r2SCAN+rVV10 gives single-layer α-In2Se3-structured Ga2S2Se with atomic planes S/Ga/Se/Ga/S from the bottom up (uniform P reversal with clamped lattice, initial state with the 4-coordinated metal below and the 6-coordinated metal above, s the all-atom path length) (remark: not checked against measurements) a ΔE at s = 0.31 Å of 6.5 meV per 5-atom cell, a ΔE at s = 0.54 Å of 17.0 meV per 5-atom cell, a ΔE at s = 0.82 Å of 36.5 meV per 5-atom cell, a ΔE at s = 1.1 Å of 55.5 meV per 5-atom cell, a ΔE at s = 1.4 Å of 67.6 meV per 5-atom cell and a ΔE at s = 1.61 Å of 70.4 meV per 5-atom cell.